Simulation summary

rhombohedral VAl3O6 [R3] was studied in PET-OMat-S+D3(BJ) (machine-learned potential), where its shear modulus (Hill average) equals 119.7 GPa, its Young's modulus (Hill average) equals 305.3 GPa, its elastic constant C11 equals 412.4 GPa, its elastic constant C12 equals 170.7 GPa, its elastic constant C13 equals 126.8 GPa and its elastic constant C33 equals 375.0 GPa.
Within DFT (PBE), monoclinic Sn2Ge2C [Cm] is found to have a volume of 22.6 Å³ per atom.
Within AM05, tetragonal KCdSb [P4/nmm] (+1.5% axial strain along [110] at fixed cross-section) (remark: without LO-TO splitting) is found to have a highest zone-center phonon of 140 cm⁻¹.
rhombohedral ZrTaW2Mo4 [R-3m] was studied in EAM (force field), where its lowest optical phonon at the zone centre (negative if imaginary) equals 111.3 cm⁻¹.
tetragonal CeNi2Ga2 [I4/mmm] was studied in WC (remark: doubtful), where its magnetic moment equals 0.11 μB per atom.
Within DFT (LDA), trigonal Mg2Zn4SSe5 [P3m1] ((0001) plane strained biaxially by -0.8%) is found to have an energy relative to the unstrained cell of 1.050 meV/atom and a mean in-plane stress, positive in tension of -0.930 GPa.
Within vdW-DF-C09, tetragonal NaScTi2O6 [P4/mmm] is found to have a formation energy of -3.11 eV per atom.
cubic Ba2TiPbO6 [Fm-3m] was studied in DFT (PBE), where its volume equals 14.6 Å³ per atom.